compound, symmetry, case, theory, remark, result
non-crystalline Ga2O3, -, "reaction Ga-O + H2 → Ga-H + H-O of one molecule with one Ga-O bond, lowest obtained in a survey of bonds of the same type", PBE0-D3(BJ) on r2SCAN+rVV10 geometries, "barely checked against measurements; a learned potential made the glass; probably about 0.2 eV too low, to judge by coupled cluster on molecules; the search is unsure in glasses with a metal; reducing the cations instead may be far more favourable; includes a lasting rearrangement of the glass", transition-state energy (relative to the free gas and the empty glass) 0.40 eV
"short-circuited metal-insulator-metal stack (metal: Mo(110), insulator: wurtzite Al0.67Sc0.33N(0001))", -, "8 cation planes thick, ordered alloy with zigzag chains of the rarer cation, bcc Mo strained to fit the film, abrupt single-domain model, with Al in place of all the outermost cations at its top interface, polarized away from the top interface, planes counted from the interface that the polarization points away from", r2SCAN+rVV10, not checked against measurements, out-of-plane polar cation-anion offset in cation plane 7 0.52 Å; out-of-plane polar cation-anion offset in cation plane 8 0.55 Å
wurtzite AlN, P63mc, "Hf on Al's site next to a vacancy of N, in its lowest form at each charge", DFT-HSE06, not checked against measurements, "change in formation energy at a hydrostatic volume change of -1.5% (charge -1, Fermi level at the valence band top) 138 meV; change in formation energy at a hydrostatic volume change of +1.5% (charge -1, Fermi level at the valence band top) -143 meV; change in formation energy at -2% biaxial strain in the (001) plane (charge -1, Fermi level at the valence band top) 393 meV; change in formation energy at +2% biaxial strain in the (001) plane (charge -1, Fermi level at the valence band top) -532 meV; change in formation energy at -1% strain under uniaxial stress along [100] in the most favourable orientation (charge -1, Fermi level at the valence band top) 61 meV; change in formation energy at +1% strain under uniaxial stress along [100] in the most favourable orientation (charge -1, Fermi level at the valence band top) -130 meV"
OH-capped Si(111) with 5.2 OH per nm² swapped for F (one OH on every top Si before exchange), -, "reaction OH(surface) + HF(g) → F(surface) + H2O(g), A = 1.15 nm² per surface cell", RPBE//r2SCAN+rVV10, r2SCAN+rVV10 missed its lab check on metals, mean reaction energy (from zero up to this coverage) -0.37 eV; mean reaction energy (from 2.6 per nm² up to this coverage) -0.36 eV
hexagonal GeO2, -, "O vacancy (VO), spin-polarized, total moment 1 μB at charge state +1 and 0 μB at charge state 0, not the lowest-energy structure but a metastable one at charge state 0", HISS, one charge is never the lowest (negative U); such values missed their lab check, "relaxation energy (charge +1, from the geometry of charge 0) 1.46 eV; Huang Rhys factor (charge +1, from the geometry of charge 0) 54; effective phonon energy (charge +1, along the +1/0 configuration coordinate) 23 meV; relaxation energy (charge 0, from the geometry of charge +1) 1.49 eV; Huang Rhys factor (charge 0, from the geometry of charge +1) 52; effective phonon energy (charge 0, along the +1/0 configuration coordinate) 25 meV"
first transition state in the aqueous cleavage of the Ta-O bond of TaO(OH)2-OTaO(OH)2 (a cluster model of Ta2O5) by two HF, -, "3 further explicit waters, etchant at 1 mol/L, its parts already together, a path on which the metal first binds the new group; at this point: Ta-F forms and H transfer", ωB97M-V/SMD//B3LYP-D4, -, Ta-O Wiberg bond order (bond to the leaving group) 0.74
zirconium carbide ZrC, "Fm-3m, no. 225", "fluorine trapped by the carbon vacancy, F adjacent to 6 Zr", RPBE on rescaled r2SCAN geometries, not checked against measurements, "binding energy of interstitial F to the vacancy (positive if they attract, without zero-point energy) 3.80 eV; binding energy of interstitial F to the vacancy (positive if they attract, with zero-point energy from r2SCAN) 3.80 eV"
clean Al(111) surface, -, "band of the rock of CH3 bonded to Al (2 modes per cell) at the reacting site after the step SiMe3* → SiMe2* + Me* (earlier: SiMe3(NMe2) dissociates at its bond to NMe2), A_cell = 1.1 nm²", r2SCAN+rVV10, the product may have lower forms, share of the named motion in the band 76 %